DFT results

DFT-r2SCAN run on YAgGa3 [I-4m2] finished: Ga–Ga nearest-neighbor distance = 2.40 angstrom, minimum silver–gallium bond distance d_min = 2.59 angstrom, minimum yttrium–gallium bond distance d_min = 3.18 angstrom
DFT-r2SCAN run on Ni2Pt8Zn [C2/m] finished: minimum nickel–platinum bond distance d_min = 2.62 angstrom, minimum platinum–zinc bond distance d_min = 2.68 angstrom
DFT-r2SCAN run on Ir₂Ni₂Ti₃ [No. 12] finished: minimum titanium–nickel bond distance d_min = 2.43 angstrom, minimum titanium–iridium bond distance d_min = 2.58 angstrom
DFT-r2SCAN run on Co₁₆TiLa₂ [No. 160] finished: Co–Co nearest-neighbor distance = 2.38 angstrom, minimum titanium–cobalt bond distance d_min = 2.40 angstrom, minimum lanthanum–cobalt bond distance d_min = 3.03 angstrom
r2SCAN+rVV10 run on YCsSeS [No. 164] finished: minimum yttrium–sulfur bond distance d_min = 2.79 angstrom, minimum yttrium–selenium bond distance d_min = 2.87 angstrom, minimum cesium–sulfur bond distance d_min = 3.47 angstrom
r2SCAN+rVV10 run on Sn₆Te₃SeS₂ [No. 12] finished: minimum tin–sulfur bond distance d_min = 2.92 angstrom, minimum tin–selenium bond distance d_min = 2.99 angstrom, minimum tin–tellurium bond distance d_min = 3.10 angstrom
DFT-r2SCAN run on Ga₃Zn₄AgLa₂ [No. 115] finished: minimum zinc–gallium bond distance d_min = 2.47 angstrom, minimum silver–zinc bond distance d_min = 2.59 angstrom, minimum lanthanum–gallium bond distance d_min = 3.28 angstrom
DFT-r2SCAN run on Ba2Ag3AuGa4 [P-4m2] finished: minimum silver–gallium bond distance d_min = 2.65 angstrom, minimum gold–gallium bond distance d_min = 2.65 angstrom, minimum barium–silver bond distance d_min = 3.54 angstrom
DFT-r2SCAN run on Zn₆PtPdBa₂ [No. 225] finished: minimum palladium–zinc bond distance d_min = 2.44 angstrom, minimum platinum–zinc bond distance d_min = 2.45 angstrom, minimum barium–zinc bond distance d_min = 3.46 angstrom
DFT-r2SCAN run on Ir₂CaGe₂ [No. 129] finished: minimum iridium–germanium bond distance d_min = 2.46 angstrom, minimum calcium–germanium bond distance d_min = 3.21 angstrom
DFT-r2SCAN run on Ru₂LaC₂ [No. 70] finished: minimum ruthenium–carbon bond distance d_min = 2.04 angstrom, minimum lanthanum–carbon bond distance d_min = 2.91 angstrom
r2SCAN+rVV10 run on RaSb₂Cl₁₂ [No. 1] finished: minimum antimony–chlorine bond distance d_min = 2.33 angstrom, minimum radium–chlorine bond distance d_min = 3.39 angstrom
DFT-r2SCAN run on MoAs4 [C2/c] finished: As–As nearest-neighbor distance = 2.43 angstrom, minimum molybdenum–arsenic bond distance d_min = 2.48 angstrom
r2SCAN+rVV10 run on TiGaCuTe₃ [No. 11] finished: minimum copper–tellurium bond distance d_min = 2.57 angstrom, minimum titanium–tellurium bond distance d_min = 2.69 angstrom, minimum gallium–tellurium bond distance d_min = 3.04 angstrom
DFT-r2SCAN run on RhAlLa₂O₆ [No. 225] finished: minimum aluminum–oxygen bond distance d_min = 1.87 angstrom, minimum rhodium–oxygen bond distance d_min = 2.00 angstrom, minimum lanthanum–oxygen bond distance d_min = 2.73 angstrom
DFT-r2SCAN run on RhHfGe₂ [No. 55] finished: Ge–Ge nearest-neighbor distance = 2.42 angstrom, minimum rhodium–germanium bond distance d_min = 2.48 angstrom, minimum hafnium–germanium bond distance d_min = 2.73 angstrom
DFT-r2SCAN run on AgLa₂Si₃ [No. 44] finished: Si–Si nearest-neighbor distance = 2.36 angstrom, minimum silver–silicon bond distance d_min = 2.49 angstrom, minimum lanthanum–silicon bond distance d_min = 3.19 angstrom
DFT-r2SCAN run on MgPdGa2 [Cmcm] finished: minimum palladium–gallium bond distance d_min = 2.58 angstrom, minimum magnesium–palladium bond distance d_min = 2.65 angstrom
r2SCAN+rVV10 run on SnRb₂Te₃ [No. 2] finished: minimum tin–tellurium bond distance d_min = 2.70 angstrom, minimum rubidium–tellurium bond distance d_min = 3.66 angstrom
DFT-r2SCAN run on Ca3NiIn3Sn2 [P-62m] finished: minimum nickel–indium bond distance d_min = 2.83 angstrom, minimum indium–tin bond distance d_min = 3.00 angstrom, minimum calcium–nickel bond distance d_min = 3.04 angstrom
DFT-r2SCAN run on Cs2Mg3F8 [C2/m] finished: minimum magnesium–fluorine bond distance d_min = 1.97 angstrom, minimum cesium–fluorine bond distance d_min = 2.82 angstrom
r2SCAN+rVV10 run on AcSr₂TlS₄ [No. 10] finished: minimum strontium–sulfur bond distance d_min = 2.95 angstrom, minimum actinium–sulfur bond distance d_min = 2.99 angstrom, minimum thallium–sulfur bond distance d_min = 3.12 angstrom
DFT-r2SCAN run on Fe₂ScGeC [No. 63] finished: minimum iron–carbon bond distance d_min = 1.78 angstrom, minimum iron–germanium bond distance d_min = 2.37 angstrom, minimum scandium–carbon bond distance d_min = 2.47 angstrom
r2SCAN+rVV10 run on Sc₂Br₂Cl [No. 12] finished: minimum scandium–chlorine bond distance d_min = 2.50 angstrom, minimum scandium–bromine bond distance d_min = 2.64 angstrom
DFT-r2SCAN run on Zn₂Ir₄MgGe [No. 123] finished: minimum iridium–germanium bond distance d_min = 2.58 angstrom, minimum iridium–zinc bond distance d_min = 2.58 angstrom, minimum magnesium–iridium bond distance d_min = 2.65 angstrom
r2SCAN+rVV10 run on Ba₂PoI₂ [No. 164] finished: minimum barium–iodine bond distance d_min = 3.43 angstrom, minimum barium–polonium bond distance d_min = 3.61 angstrom
r2SCAN+rVV10 run on K2BaThTe4 [P2/m] finished: minimum thorium–tellurium bond distance d_min = 3.11 angstrom, minimum barium–tellurium bond distance d_min = 3.42 angstrom, minimum potassium–tellurium bond distance d_min = 3.43 angstrom
r2SCAN+U run on CdFe₃C₄O₁₂ [No. 1] finished: minimum carbon–oxygen bond distance d_min = 1.28 angstrom, minimum iron–oxygen bond distance d_min = 2.06 angstrom, minimum cadmium–oxygen bond distance d_min = 2.34 angstrom
r2SCAN+rVV10 run on C₇H₉NO₄S [No. 2] finished: minimum hydrogen–nitrogen bond distance d_min = 1.03 angstrom, minimum carbon–hydrogen bond distance d_min = 1.08 angstrom, minimum carbon–oxygen bond distance d_min = 1.34 angstrom, C–C nearest-neighbor distance = 1.38 angstrom, minimum oxygen–sulfur bond distance d_min = 1.45 angstrom
DFT-r2SCAN run on LaPt3Si [P4mm] finished: minimum platinum–silicon bond distance d_min = 2.32 angstrom, minimum lanthanum–platinum bond distance d_min = 3.02 angstrom
DFT-r2SCAN run on Li4NdTm3Se8 [R-3m] finished: minimum lithium–selenium bond distance d_min = 2.78 angstrom, minimum thulium–selenium bond distance d_min = 2.82 angstrom, minimum neodymium–selenium bond distance d_min = 2.92 angstrom
DFT-r2SCAN run on LuLiRb₂F₆ [No. 225] finished: minimum lithium–fluorine bond distance d_min = 2.10 angstrom, minimum lutetium–fluorine bond distance d_min = 2.13 angstrom, minimum rubidium–fluorine bond distance d_min = 2.99 angstrom